Simulation summary

formula; system; theory; remark; molecular adsorption energy (negative if bound) [eV]
rutile SnO₂(110) bearing 4.7 on-top (terminal) OH and 4.7 bridging OH per square nanometre; "tetrakis(dimethylamido)hafnium adsorbed on a full inhibitor layer of (dimethylamino)trimethylsilane (bound by SiMe3(NMe2) + H* → SiC3H9* + C2H7N; 2.3 per nm²), less one molecule per cell,, 1.29 nm² supercell"; optB88-vdW//r²SCAN+rVV10; "not checked against measurements; sensitive to the slab's thickness"; -1.43
amorphous WO3 with 4.1 OH per nm² (a model of tungsten's native oxide), carrying the product of O-H* + Ru(cymene)(chd) → O-Ru(chd)(cymene·H)*; H2 adsorbed, 1.46 nm² supercell; optB88-vdW//r²SCAN+rVV10; "not checked against measurements; one patch of a glass that a learned potential made"; -0.10
amorphous MoO₃ with 4.1 OH/nm² (model of the native oxide on Mo); "bis(ethylcyclopentadienyl)ruthenium adsorbed on a full inhibitor layer of ethanol (bound by EtOH + OH* → C2H5O* + H2O; 3.4 per nm²), less one molecule per cell,, 1.46 nm² supercell"; optB88-vdW//r²SCAN+rVV10; "not checked against measurements; one patch of a glass that a learned potential made; the adsorbed precursor is ionized, so this holds only at about one per cell"; -1.33
Cl(0.5 ML, fourfold hollow)/Cu(100) in a c(2×2) structure; RuO4 adsorbed, 1.01 nm² supercell; rev-vdW-DF2//r²SCAN+rVV10; not checked against measurements; -0.26
amorphous Si3N4 with 4.3 NH2 and 4.3 NH per nm², carrying the product of N-H* + CoCp2 → N-Co(C5H5)* + CpH; H2 adsorbed, 1.16 nm² supercell; r²SCAN+rVV10; "not checked against measurements; a bond of the adsorbed molecule is much longer than in the gas; includes a rearrangement of the surface; one patch of a glass that a learned potential made; the precursor's own reaction is doubtful; the reference surface relaxed to a lower form; the slab has a lower form"; -0.39
bare W(110); "methoxo(methyl)bis(methylcyclopentadienyl)hafnium adsorbed on a full inhibitor layer of aniline (bound by aniline → C6H6N* + ½ H2; 2.7 per nm²), 1.48 nm² cell"; rev-vdW-DF2//r²SCAN+rVV10; not checked against measurements; -0.86
pristine TiN(100); "bis(ethylcyclopentadienyl)ruthenium adsorbed on a full inhibitor layer of CF3C2H4SH (bound by CF3C2H4SH → C3H4SF3* + ½ H2; 5.6 per nm²), 1.78 nm² supercell"; optB88-vdW//r²SCAN+rVV10; not checked against measurements; -0.94
bare Ta(110); bis(ethylcyclopentadienyl)ruthenium adsorbed, 1.23 nm² cell; RPBE//r²SCAN+rVV10; "not checked against measurements; the adsorbed molecule has a nearly broken bond"; -1.40
clean molybdenum (110) surface; "MoF6 adsorbed on a full inhibitor layer of pyridine (bound by pyridine → C5H4N* + ½ H2; 4.6 per nm²), less one molecule per cell,, 1.54 nm² supercell"; rev-vdW-DF2//r²SCAN+rVV10; "not checked against measurements; the inhibitors move aside, over an unknown barrier"; -2.18
clean ruthenium (0001) surface; "tricarbonyl(trimethylenemethane)ruthenium adsorbed on a full inhibitor layer of CF3C2H4SH (bound by CF3C2H4SH → C3H4SF3* + ½ H2; 5.7 per nm²), less one molecule per cell,, 1.57 nm² supercell"; rev-vdW-DF2//r²SCAN+rVV10; "not checked against measurements; the reference layer relaxed to a lower form"; -0.58
non-crystalline HfO₂ with 6.7 surface OH groups per square nanometer; "tris(cyclopentadienyl)lanthanum adsorbed on a full inhibitor layer of (dimethylamino)trimethylsilane (bound by SiMe3(NMe2) + H* → SiC3H9* + C2H7N; 2.5 per nm²), 1.19 nm² supercell"; HSE06-D3(BJ)//r²SCAN+rVV10; "not checked against measurements; one patch of a glass that a learned potential made"; -1.24
bare Pt(111); tris(acetylacetonato)ruthenium adsorbed, 1.67 nm² cell; r²SCAN+rVV10; "its electronic state is in doubt; the adsorbed molecule has a nearly broken bond"; -3.05
α-cristobalite SiO₂(101) surface with 4.9 Si-H groups per nm²; bis(cyclopentadienyl)ruthenium adsorbed, 1.63 nm² supercell; HSE06-D3(BJ)//r²SCAN+rVV10; not checked against measurements; -0.58
Mo(cht)(CO)₃-dosed a-TiO₂, 4.1 OH/nm², i.e. O-H* + Mo(cht)(CO)₃ → O-Mo(CO)₃(cht·H)*; H2 adsorbed, 1.46 nm² supercell; r²SCAN+rVV10; "not checked against measurements; one patch of a glass that a learned potential made"; -0.13
Al₂O₃ (amorphous, bare surface); "tetrakis(dimethylamido)hafnium adsorbed on a full inhibitor layer of aniline (bound by aniline → C6H6N* + H*; 2.7 per nm²), 1.11 nm² supercell"; optB88-vdW//r²SCAN+rVV10; "not checked against measurements; one patch of a glass that a learned potential made"; -1.56
adsorbate-free (111) surface of CoSi₂ whose outermost trilayer is Si-Co-Si; MoF6 adsorbed, 1.10 nm² supercell; r²SCAN+rVV10; "not checked against measurements; includes a rearrangement of the surface; the adsorbed molecule has a nearly broken bond"; -2.88